Computed values

| compound | symmetry | functional | total magnetic moment per atom [μB per atom] |
|---|---|---|---|
| Hf2CSb | P63/mmc | r2SCAN+rVV10 | 0.00 |
| Ca-Pt-In compound CaPtIn2 | Cmcm | optB86b-vdW | 0.00 |
| μ-Fe7Mo6 | - | r²SCAN | 0.00 |
| Sr-Zn compound Sr5Zn6 | Cmmm | r²SCAN | 0.00 |